Computed values

Within PBEsol+SOC + Landauer transport, the Σ19 (32-50)[0001] symmetric tilt grain boundary in hcp Hf (remark: the same calculation in r2SCAN missed its lab check; may depend on the cell's size) is found to have a specific resistance of 1.71 fΩ m², a mean electron reflection probability of 46.4 % and a Landauer conductance per area of 0.2719 ×10¹⁵ S/m².

the reaction Ru(C6H6)(chd)* → Ru(cyclo[CCHCHCHCHCH])(chd)* + H* on Ru(0001) precovered with 10.1 H per nm² (1.59 nm² cell, chd: 1,3-cyclohexadiene) was studied in rev-vdW-DF2 (remark: this method missed its lab check on clean surfaces' barriers; the search may have missed a lower arrangement of the layer; any barrier to entering the layer is left out), where its energy of the transition state relative to the gas-phase reactant equals -0.73 eV.

Within RPBE, a 6-atom rhodium cluster on the bare (001) face of β-Mo2N (lowest form found, unreacted with the surface) (remark: the same calculation in r2SCAN+rVV10 missed its lab check; rests on an intact structure that is metastable against reacting with the surface) is found to have an energy to split into adsorbed clusters of 4 and 2 atoms of 0.42 eV and an energy to split into adsorbed clusters of 3 and 3 atoms of 0.41 eV.

Within RPBE-D3//r2SCAN+rVV10, HCl adsorbed on dried amorphous SiO2, with strained, exposed Si and 1.4 free OH per nm² (coverage 0.69 per nm², intact) (remark: the same calculation in r2SCAN+rVV10 missed its lab check; one small patch, and a learned potential made the glass; the surface is metastable, as it has a lower form) is found to have an adsorption energy (negative if bound) of -0.36 eV.

Within RPBE, N interstitial at the coincidence-site interface between Si-terminated CoSi2(111) and Ta-terminated WC-type TaN(0001) (one solute atom per 0.86 nm², matched at 7:12 surface cells, rotated by 10.9°, TaN strained by -2.2% and -2.2%) (remark: the same calculation in r2SCAN missed its lab check; an idealized interface, with no sites tried inside the TaN; the conductor would break within itself first) is found to have a Rice-Wang change in the work of separation per solute atom (negative if embrittling) (solute on the TaN fracture surface) of -1.81 eV.

Within harmonic transition-state theory on r2SCAN+rVV10//rev-vdW-DF2, CHNH2* → NH2* + CH* on Si-terminated CoSi2(111) (remark: the same calculation in rev-vdW-DF2 missed its lab check on barriers) is found to have a log10 of the forward rate constant in s⁻¹ (200 °C) of 4.8, a log10 of the forward rate constant in s⁻¹ (300 °C) of 6.3, a log10 of the forward rate constant in s⁻¹ (400 °C) of 7.4 and a log10 of the backward rate constant in s⁻¹ (300 °C, per site at unit coverages) of 2.3.

Within PBE0-D3(BJ), the gas-phase reaction SnH3(SiH3) → SnH3 + SiH3 is found to have a Sn-Si distance to the leaving ligand in the reactant of 2.561 Å, a total Wiberg-Mayer bond order to the leaving ligand of 0.99, a relaxed force constant of the bond that breaks of 139 N/m, a Bader charge on the leaving ligand in the reactant of -0.04 e and an electronic dissociation energy to unrelaxed fragments of 284 kJ/mol.

substitutional Cu on Al sites at the θ-CuAl2 (101)[010] symmetric tilt boundary (4.34 solute atoms per nm²) was studied in r2SCAN meta-GGA (remark: a lower structure of the clean boundary exists), where its shortest Cu-Cu distance equals 2.42 Å, its shortest Cu-Al distance equals 2.44 Å, its Bader charge of the Cu solute equals -1.47 e and its expansion normal to the boundary, relative to the clean one equals -0.09 Å.